DFT results

[HSE06] In3BN4 (P63mc), Ga substituting for B, 25% Ga: cell length a = 6.644 Å, c lattice constant = 5.390 Å, doped-site bond distance d_avg, averaged over the 4 nearest neighbours = 1.912 Å, change in average atomic volume = 3.924 %
[r2SCAN] V₃MoB₄ (Pm, No. 6): mass per unit volume = 6.489 g/cm^3, mean nearest-neighbor separation = 2.026 Å, cell length a = 4.354 Å, b = 3.005 Å, c lattice constant = 5.712 Å, conventional unit cell angle β = 90.33 °
[HSE06] Ti₂MoSb (P4/mmm, No. 123), substitutional Zr on the Ti site (Zr_Ti), site fraction 1/16: substitution energy = 0.24 eV
[HSE06] TaMo₃ReS₁₀, substitutional W on the Mo site (W_Mo) (site 3 of 3) in a sheet, site fraction 1/6: valence band maximum below the vacuum level = 5.64 eV
[SCAN+rVV10] ordered In₀.₇₅Ga₀.₂₅N (P4̄m2, No. 115): computed E_gap (HOMO-LUMO) = 0.106 eV
[r2SCAN+D3(BJ)] AgS₂ (Fmmm, No. 69), two-dimensional structure, 1L: mean nearest-neighbor separation = 2.200 Å, geometric thickness (center to center of the outermost atoms) = 3.460 Å, cell length a = 3.653 Å, b = 10.64 Å
[r2SCAN] Rh₄Ni₅, (100) slab, ~8 Å thick ({110} of the parent cubic lattice): magnetic moment per atom = 1.00 μ_B/atom
[HISS] Sc₄IrCu₂In (R3̄m, No. 166): DOS near E_F (about ±0.4 eV) = 0.456 states/eV per atom
[HSE12s] MnSiGe (Fmm2, No. 42): magnetic moment per atom = 0.88 μ_B/atom
[PBEsol] Ca₃La₄, (101) slab, ~11 Å thick ({771} of the parent cubic lattice): electron work function = 2.90 eV
[r2SCAN] MgPb₃Sn₂Te₆ (P1̄, No. 2), neutral Te vacancy (V_Te) (next to 2 Mg, 3 Pb and 1 Sn), relative to the pure elements, supercell of 36 atoms: formation enthalpy = 2.27 eV
[r2SCAN] HgCd3Te4 (Cm): V/N = 35.3 Å3/atom
[HISS] TiVO₄ (1 1 0) surface (Pmma, No. 51), 7.9 Å slab: largest local spin magnetic moment μ_spin = 1.491 μ_B
[LDA] SiSSe (P2₁/c, No. 14), two-dimensional structure, 3-layer: valence band maximum below the vacuum level = 6.13 eV
[r2SCAN] Cd₄HgSe₂Te₃ (0 1 0) surface (R3m, No. 160), 9.0 Å slab: surface energy γ = 0.24 J/m²
[r2SCAN+SOC] MoPt₂Si₃ (Pmc2₁, No. 26), substitutional Sn on the Si site (Sn_Si) (next to 1 Mo, 5 Pt and 2 Si), site fraction 1/12: DOS near E_F (about ±0.4 eV) = 0.204 states/eV per atom
[PET-OMat-S (machine-learned potential)] Cs₂GeCl₅I (I4mm, No. 107): Hill shear modulus = 4.44 GPa, VRH Young's modulus = 11.29 GPa, C11 = 16.49 GPa, C12 = 4.48 GPa, C13 = 5.60 GPa, C33 = 10.71 GPa
[r2SCAN+rVV10] CaAu₄Al₈Si (P4mm, No. 99), neutral Au vacancy (V_Au) (site 1 of 4), cell size N_atoms = 28: DOS near E_F (about ±0.4 eV) = 0.285 states/eV per atom
[PBEsol] CaLaInGa (F4̄3m, No. 216): DOS near E_F (about ±0.2 eV) = 0.751 states/eV per atom, mean magnitude of the group velocity on the Fermi surface = 4.776 10⁵ m/s
[rMS-RPBEl] Mn₂FeGa, (110) slab, t ≈ 8 Å, outermost Ga atoms replaced with Sn: magnetic moment per atom = 1.35 μ_B/atom
[HSE06] Co3Ag2Cu3 (Cm), neutral Co-on-Ag antisite (site 2 of 2), 24-atom cell (remark: doubtful: the cells may be in different spin or electronic states, so their differences needn't come from the stated change): spin polarization near E_F = -17.76 %, total magnetic moment per cell = 20.23 μ_B, largest local spin magnetic moment μ_spin = 2.291 μ_B
[rVV10] NbTe5 (Cmcm), sheet, 2 layers: electron work function = 4.39 eV
[HSE06] K₂Rb₃AuO₂Te (Pmm2, No. 25): Debye temperature Θ_D from the average sound velocity = 167.4 K
[r2SCAN+SOC] BaSr₂Mg₂In₂ (112̄0) surface (R3̄m, No. 166), 10.4 Å slab: DOS near E_F (about ±0.2 eV) = 0.590 states/eV per atom